Simulation summary

Compound  Case  Theory  Remark  Result
single Fe adatom at a triangular-microfacet step edge (B step) on the (0001) face of Ru  -  transition-state theory on r2SCAN+rVV10 with PBEsol's prefactor  this method missed its lab check on barriers; the program warned about an electronic state; the slab's magnetism may be an artefact; the prefactor is assumed, and may be tenfold off  step-down rate per path via exchange with a step-edge atom at 25 °C 0.16 s⁻¹; step-down rate per path via exchange with a step-edge atom at 100 °C 76 s⁻¹; step-down rate per path via exchange with a step-edge atom at 250 °C 83000 s⁻¹; step-down rate per path via exchange with a step-edge atom at 400 °C 4e+06 s⁻¹
α-AlF$_{3}$(01$\bar{1}$2) at the pentacoordinated surface site  ligand transfer F* + HCl → Cl* + HF, which hands Cl to a top Al atom (originally bonded to 5 F), A = 1.92 nm² per surface cell  RPBE//r2SCAN+rVV10  not checked against measurements  lowest bound-state energy found, referenced to the separated reactants -0.50 eV